{"formula": "CsGaSb2", "sg": "Pna21", "case": "wavelength: 670, thickness: 2000, diameter: 20, bias: 3, gap: HSE06, bands: semilocal", "xc": "a photodiode's simulation (drift-diffusion, with HSE06's gap and AMSET on r2SCAN's bands)", "quantum efficiency under 670 nm illumination [%]": 0.00, "bandwidth-efficiency product (BEP) [GHz]": 0.00}